Simulation summary

1. tetragonal Ga2Ni5Si [I4/mmm, #139]: GGA-PBEsol (remark: doubtful: the average over energy may be far from the value at the Fermi level itself, and can even change the other way) density of states within about 0.4 eV of the Fermi energy 0.589 states/eV per atom